DFT results

Mo1 Sn2 (P6_222) by r²SCAN → shear modulus 76 GPa, Young's modulus 190 GPa